First-principles data

Ti at the coincidence interface of Ir(111) with β-Si3N4(0001), most stable site, one solute atom per 1.60 nm², matched at 25:3 surface cells, rotated by 30°, Si3N4 strained by 3.2% and 3.2%
functional: r2SCAN
remark: an idealized interface, with no sites tried inside the Si3N4
shortest Ti-N distance from the solute: 1.93 Å
shortest Ti-Ir distance from the solute: 2.54 Å
Bader charge of the Ti solute: 1.73 e
Hirshfeld magnetic moment of the Ti solute: 0.00 μB
Voronoi volume of the Ti solute: 14.2 Å³